Computed values

crystal & space group & system & theory & Schottky barrier for electrons against GaN(10−10) by r2SCAN+rVV10 with HSE06's edges [eV] & Schottky barrier for holes against GaN(10−10) by r2SCAN+rVV10 with HSE06's edges [eV] \\
\hline
η-Ti$_3$N$_2$ & R-3m & partner: GaN(10-10) & r2SCAN+rVV10 with HSE06's edges & 0.94 & 2.31 \\